a-SiO2 with a low mass density, one Ne atom, at one cell's bottleneck, centred 2.93 Å from the nearest atom of the undisturbed glass, closest contact Ne to O 2.95 Å, at the transition state by r2SCAN+rVV10 (remark: the glass is a bond-switching model; a lower path may be missing; the top is approximate, as no saddle converged) → rigid-host harmonic ω_max of the guest 60 1/cm, 2nd highest guest harmonic frequency in the frozen-host approximation 40 1/cm